## magnesia (space group Fm-3m, No. 225), Pd at an interstitial site (Pd_i)
DFT (r2SCAN) results
Bader charge of the Pd atom (defect charge +3): 0.85 e
Bader charge of the Pd atom (defect charge +2): 0.53 e
Bader charge of the Pd atom (defect charge +1): 0.13 e
Bader charge of the Pd atom (defect charge 0): -0.41 e

## α-stannous oxide, Pd dopant on a Sn site (PdSn)
r²SCAN+rVV10 results
Bader charge of the Pd atom (defect charge -2): -0.31 e

## cubic diamond (carbon), substitutional Pd impurity (PdC)
DFT (r2SCAN) results
Bader charge of the Pd atom (defect charge +2): 0.55 e
Bader charge of the Pd atom (defect charge +1): 0.50 e
Bader charge of the Pd atom (defect charge -2): 0.28 e

## palladium atom replacing molybdenum in a free-standing 2H-MoS2 monolayer
hybrid DFT (HSE06) results
remark: such sites, shapes and spins missed their lab check
Bader charge of the Pd atom (charge -2): 0.35 e